Calculated properties

PBEsol on HSE06 geometries gives Ir_Si in 4H-carborundum in P6_3mc, #186 (4H polytype, charge -2, spin 3/2, on the hexagonal site of Si, about C3v symmetry, nucleus: C with 4 Si at 1.88 to 1.90 Å, 4.77 Å from the atom with the most spin, mean of 3 alike) an isotropic ¹³C hyperfine coupling a of 6.91 MHz, an axial ¹³C hyperfine coupling b (A∥ = a + 2b) of 0.79 MHz and a net spin on the atom (in its Voronoi cell) of 0.024 electrons.